Simulation summary

With r²SCAN, we obtain for the (11-20) facet of TaFeGe (tantalum iron germanide) [P63mc, #186] (8.1 Å thick film) a workfunction of 4.49 eV.